Simulation summary

Ca3Al2Si2 (calcium aluminum silicide) (space group Immm, No. 71) was studied in DFT-r2SCAN, where its density equals 2.23 g/cm³, its energy above competing phases equals 6 meV/atom, its cohesive energy equals 3.75 eV/atom and its states at Fermi level equals 0.24 per eV per atom. Within DFT-r2SCAN, Mg2IrH5 (space group P4/nmm) is found to have a density of 5.63 g/cm³ and a cohesive energy of 3.21 eV/atom. I (space group I4/mmm) was studied in r²SCAN+D3, where its energy of formation equals 0.19 eV/atom. Within DFT-HSE06, Rb3Sb7 (rubidium antimonide) (space group R3c, No. 161) is found to have a theoretical band gap of 1.80 eV. B4 Ba2 O10 Zr1 (space group C2, No. 5) was studied in DFT-r2SCAN, where its theoretical band gap equals 3.68 eV. Within r²SCAN+rVV10, Ag1 Sb1 Se4 Tl2 (space group I-42m, No. 121) is found to have a volume of 27.6 Å³/atom. Within DFT-HSE06, Sr3H5 (strontium hydride) (space group P6_3/mcm, No. 193) is found to have a theoretical band gap of 0.00 eV. NaInTe2 (space group I-42d) was studied in DFT-HSE06, where its theoretical band gap equals 2.12 eV. Within DFT-PBE, BaPtIn2 intermetallic (space group Cmcm, No. 63) is found to have a volume of 27.6 Å³/atom. LiSmSb2 (space group I4/mmm) was studied in DFT-r2SCAN (remark: 4f moments left out), where its net moment equals 0.00 μB/atom. Within DFT-r2SCAN, MgMn4BeAs4 (magnesium manganese beryllium arsenide) (space group I-42m, No. 121) is found to have a density of 4.64 g/cm³, an energy above competing phases of 77 meV/atom and a cohesive energy of 3.38 eV/atom. FeOCl·H2O (space group Aem2, No. 39) was studied in r²SCAN+rVV10, where its net moment equals 0.00 μB/atom. Within derived from G₀W₀@HSE06, half-Heusler LiCaAs (space group F-43m) (start: HSE06) is found to have a widening of HSE06's gap by G0W0 of 0.66 eV. Within DFT-r2SCAN, Ba2CoH5 (barium cobalt hydride) (space group I4mm, No. 107) is found to have a largest atomic moment of 0.57 μB, a magnetisation of 0.00 T, a size of the spin polarisation at Fermi level of 0.0 % and a lead of parallel spins over the best other order of -18 meV per magnetic atom. Within HSEsol, I2 Nb1 S2 (space group C2/m, No. 12) is found to have a theoretical least direct gap of 2.33 eV, a theoretical band gap with spin-orbit coupling of 2.17 eV, a density of 4.63 g/cm³ and an energy above competing phases of -84 meV/atom. Within r²SCAN+U, Rb2FeO4 (rubidium iron oxide) (space group Pnma, No. 62) is found to have a volume of 18.2 Å³/atom.